First-principles data

r2SCAN on HSE06 geometries run on monoclinic ZrO2, Hf–O complex (Hf_Zr–O_i), charge +1, spin 1/2, about C1 symmetry, nucleus: Zr with 7 O at 2.07 to 2.27 Å, 3.23 Å from the atom with the most spin (remark: this charge is never the stable one; the isotropic part is numerically unsure by about 3 MHz; the isotropic part lacks core polarization; in a test radical the isotropic part was over 25% off the all-electron value) finished: ⁹¹Zr isotropic hyperfine coupling constant = 3.25 MHz
HSE06 hybrid DFT run on HfZrO4 (Pc), Sc on Hf's site next to interstitial H, polar orthorhombic phase, Hf and Zr in alternate (001) planes, charge -1, spin 1/2, about C1 symmetry, nucleus: Zr with 7 O at 2.06 to 2.30 Å, with the most spin (remark: hardly checked against measurements for such a metal; this charge is never the stable one; much of the isotropic part may be the PAW potential's error; the isotropic part is numerically unsure by about 3 MHz; the orbital term is left out, and may be large; the isotropic part lacks core polarization) finished: ⁹¹Zr isotropic hyperfine coupling constant = 44.7 MHz